Q: What does r²SCAN, harmonic give for monoclinic Ti6C5 (space group C2/m) (element: C)?
A: The one-dimensional root-mean-square displacement of carbon at 298 K from r2SCAN is 0.058 Å.